CCSD(T) with measured sublimation enthalpies run on reaction Ir(C2H4)2(acac)(g) + 0.05072 (CH3)3CNH2(g) → Ir(s) + 19/23 Hacac(g) + 0.2246 CH3CCH(g) + 2 C2H4(g) + 0.05072 HCN(g) + 8/23 CO(g), Hacac: acetylacetone (enol), acac: acetylacetonate finished: ΔH_rxn(298 K) = 0.60 eV
rev-vdW-DF2 run on loss of one F atom from adsorbed CFC(O)O to the Ru(0001) surface, leaving CC(O)O* and F* (remark: not checked against measurements) finished: reaction energy at infinite separation of the adsorbed species = -0.96 eV
ωB97M-V//ωB97X-D3(BJ) run on gas-phase dissociative ionization e⁻ + IrCp(C2H4)(CO) → Ir(C2H4)(CO)⁺ + Cp + 2 e⁻ (remark: not checked against measurements) finished: thermodynamic threshold (T = 0 K) = 11.85 eV
PBEsol run on the C11b MoSi2(110) / 2.8 O atoms per nm² / C11b MoSi2(110) junction, listed from the bottom up, close-packed rows parallel (remark: the same calculation in r2SCAN missed its lab check; an idealized interface) finished: work of separation at the weakest cut = 3.14 J m-2
HSE06 on r²SCAN geometries run on non-crystalline In–Ga–Zn oxide with [In]:[Ga]:[Zn] = 10:1:1, O atom (bonded to 4 In at 2.15 to 2.38 Å), pristine, quenched model 2 (remark: such values missed their lab check; a learned potential made the glass) finished: electric quadrupole coupling constant C_Q of the O-17 nucleus = 2.90 MHz
r²SCAN on r²SCAN+rVV10 geometries run on Mo(110)-(2×1) with 0.5 ML of O in threefold hollow sites, surface O atom (bonded to 3 Mo, and to W of the adsorbate; 0.1 Å above the adsorbate-free surface's top heavy atom; one of 2 alike) beside the adsorbed product of the step WF6 → WF5* + F*, adsorbed at an areal density of 0.89/nm² (remark: the product may have lower forms) finished: O Bader charge (ground state) = -1.17 e, Bader charge of O with the core hole (hole charge included) = -0.79 e, CLS_max − CLS_min for O 1s over like atoms (initial state) = 0.07 eV
r²SCAN-D4//ωB97X-D3(BJ) run on gas-phase dissociation Si(CH2SiMe3)Cl3 → Si(CH2SiMe3)Cl2 + Cl (remark: not checked against measurements) finished: ΔE_diss(0 K) = 4.65 eV
LDA run on HfO₂ (Pca2₁) doped with Ti at 6.25% of the cation sublattice, (111) film, -3% biaxial strain, Hf₃₀Ti₂O₆₄ SQS cell, single domain, axis 1 = long axis, axis 3 ∥ P (fluorite reference) (remark: not checked against measurements) finished: e33 = -2.21 C m⁻², e31 = -1.00 C m⁻², e32 = -1.68 C m⁻², e15 = -0.11 C m⁻², e24 = 0.84 C m⁻²
LDA run on Hf₀.₅Zr₀.₅O₂ with the monoclinic P21/c structure and dual cation substitution by Ca (6.25%) and Nb (12.5%), fully relaxed, single Hf₁₃Zr₁₃Nb₄Ca₂O₆₄ SQS (remark: not checked against measurements) finished: ⟨ε∞⟩ = 5.29
a collision-limit estimate on PBE0-D3(BJ) run on gas-phase reaction [Al(NMe2)3]2 → 2 Al(NMe2)3 (remark: not checked against measurements) finished: upper limit of log10 k∞ (k∞ in s⁻¹) at 200 °C = -1.9, upper limit of log10 k∞ (k∞ in s⁻¹) at 300 °C = 1.9, upper limit of log10 k∞ (k∞ in s⁻¹) at 400 °C = 4.5
transition-state theory on RPBE//r²SCAN+rVV10 run on hydroxylated HfO₂ (monoclinic) (1̄11), 2.3 terminal + 2.3 bridging OH/nm^2, reaction O-H* + AlEt3 → O-AlEt2* + C2H6 (first ligand exchange), periodic surface cell, 1.31 nm² (remark: r2SCAN+rVV10 missed its lab check on barriers; other bonds change too) finished: log10 k_ads→TS (k in s⁻¹) at 100 °C = 8.1, log10 k_ads→TS (k in s⁻¹) at 200 °C = 9.0, log10 k_ads→TS (k in s⁻¹) at 300 °C = 9.6, log10 k_ads→TS (k in s⁻¹) at 400 °C = 10.1
ωB97M-V/C-PCM//B3LYP-D4 run on aqueous-phase reaction between HF and Ti(NH₂)₃(NHTi(NH₂)₃) producing TiF(NH₂)₃ and Ti(NH₂)₄, un-ionized molecules at 1 M in pure water, without explicit solvation (remark: checked against only a few measurements) finished: ΔG_rxn at 25 °C = -99.6 kJ mol⁻¹
r²SCAN-D4//ωB97X-D3(BJ) run on gas-phase reaction Al(CH3)3 + HOSiH2OSiH2OH → Al(OSiH2OSiH2OH)(CH3)2 + CH4, second reactant: a molecular model of a pair of neighbouring silanols; surface modeled: silica (remark: not checked against measurements; the new group bends back onto the metal, which a surface may not allow) finished: 298 K reaction enthalpy = -233.5 kJ mol⁻¹
HSE06 run on an O vacancy in amorphous In-Ga-Zn oxide (In:Ga:Zn = 3:1:1), 168-atom sample no. 6, Fermi level at the conduction band minimum, against ½O2 (remark: a learned potential made the glass; not checked against measurements) finished: E_f + Em (lowest formation energy, long-range migration barrier), q = +2 = 3.34 eV
transition-state theory on rev-vdW-DF2//r²SCAN+rVV10 run on amorphous Si₃N₄ with 4.3×10¹⁴ cm⁻² NH₂ and 4.3×10¹⁴ cm⁻² NH, reaction [C5H7O2]* + RuCpEt(CO)2 → [C5H7O2]Ru(C5H5)Et(CO)* + CO (RuCpEt(CO)2 = dicarbonyl(cyclopentadienyl)(ethyl)ruthenium) at a full inhibitor layer of acetylacetone (enol) (bound by Hacac + NH2* → C5H7O2* + NH3; 3.4 per nm²), 1.16 nm² surface unit cell, gas-phase pressure of 10 Pa (remark: not checked against measurements; an unconfirmed saddle; its edge-sharing tetrahedra may be unusually reactive; one patch of a glass that a learned potential made; the slab has a lower form; with estimated vibrations) finished: Arrhenius activation energy at 250 °C, relative to the adsorbed state = 2.15 eV, log10 of the first-order rate constant for reaction of the adsorbed species, in s⁻¹, at 250 °C = -9.3, decadic logarithm of the reverse reaction rate constant, k in s⁻¹, at 250 °C = 9.1, log10 of the reaction probability per surface collision at 250 °C = -22.7
rev-vdW-DF2 run on stepped Rh(211) with one top-plane Rh atom replaced by B, B moves off-site on relaxation finished: Δz of B from the topmost clean-surface atoms (positive outward) = -0.88 Å, B off-centering distance = 1.11 Å, shortest B–Rh distance = 2.05 Å, Bader net atomic charge Q(B) = 0.26 e, Δr_max (host atoms) = 0.12 Å
r²SCAN+rVV10 run on Rh_Mo in free-standing monolayer 2H-MoTe₂ (remark: such values missed their lab check) finished: double donor level (2+/+) above Ev = -0.37 eV, double donor level (2+/+) below Ec = 1.54 eV, ε(+2/+1) − E_vac = -5.44 eV, donor level (+/0) above Ev = 0.26 eV, donor ionization energy (+/0) = 0.91 eV, ε(+1/0) − E_vac = -4.81 eV
HSE06 ΔSCF on r²SCAN geometries run on amorphous oxide of In and Zn in the atomic ratio 1:2, O atom (neighbours Zn at 2.01 Å (which has 4 O), Zn at 2.03 Å (5 O), In at 2.05 Å (4 O), In at 2.25 Å (4 O); 2.44 Å from the defect) at an O vacancy (charge 0; the missing O was bonded to 4 In; nearest metals In at 1.7 Å, In at 1.8 Å, In at 2.5 Å, Zn at 2.9 Å and In at 2.9 Å) (remark: not checked against measurements; a learned potential made the glass; includes a lasting rearrangement of the glass) finished: O 1s BE shift vs. mean O BE of the defect-free film = 0.16 eV
r²SCAN+rVV10 run on monoclinic (P21/c) HfO2 with Zr on 25% of the cation sites, with the dopants filling adjacent cation planes in turn, normal to the polar phase's a axis, stress-free, Hf24Zr8O64 cell finished: mean atomic charge of Zr from Bader analysis = 2.68 e, mean atomic charge of Hf from Bader analysis = 2.72 e, mean atomic charge of O from Bader analysis = -1.36 e
r²SCAN with semicore states run on InGaZnO₄ in a low-density amorphous state at 5.24 g/cm³, O atom (bonded to 3 In at 2.06 to 2.13 Å), pristine, quenched model 3 (remark: such values missed their lab check; a learned potential made the glass; the sign means little, as η is near 1) finished: electric quadrupole coupling constant C_Q of the O-17 nucleus = 4.95 MHz
r2SCAN run on amorphous oxide of Ga and Zn in the atomic ratio 1:5, O atom (bonded to 4 Zn; 2.77 Å from the defect) at an O vacancy holding one H (charge +1; as H on metal; the missing O was bonded to 1 Ga and 2 Zn; nearest metals Ga at 1.9 Å, Zn at 2.0 Å, Zn at 2.6 Å, Zn at 2.8 Å and Zn at 2.9 Å) (remark: not checked against measurements; a learned potential made the glass; includes a lasting rearrangement of the glass; without the cell's charged background, about 0.2 eV higher per unit of positive charge; with the core hole its sign may differ) finished: O 1s XPS binding energy shift (initial-state approximation) referenced to the mean of all O sites in the defect-free film = -0.17 eV, initial-state ΔBE(O 1s) vs. the same atom without the defect = 0.08 eV
PBE0-D3(BJ)//ωB97X-D3(BJ) run on gas-phase ligand exchange between TiBr₄ and Al(CH₃)₂Cl to form TiBr₃Cl and Al(CH₃)₂Br (remark: not checked against measurements) finished: 298 K reaction enthalpy = 1.0 kJ mol⁻¹
r²SCAN on r²SCAN+rVV10 geometries run on 2H-MoS2 (P63/mmc) with Ta on 4.17% of the Mo sites (7.7×10²⁰ cm⁻³), bulk layered crystal, periodic array of neutral dopants, at the undoped r2SCAN+rVV10 lattice, no spin-orbit coupling (remark: not checked against measurements) finished: zone-folding-corrected Fermi velocity ratio vF(doped)/vF(undoped band) = 0.96, spectral weight of the band crossing EF after unfolding = 87 %, fraction of the band's weight on tantalum at the Fermi surface = 4.8 %, host band weight on the substitution site before doping (at the Fermi surface) = 2.9 %
LAK + Boltzmann transport with a constant relaxation time run on Ca3Ir4Ge4 (I-43m), r2SCAN structure (remark: the same calculation in r2SCAN missed its lab check on Hall coefficients for a constant mean free path) finished: ordinary Hall effect (OHE) coefficient at 295 K (weak field, negative for electrons) = -21.3 ×10⁻¹⁰ m³/C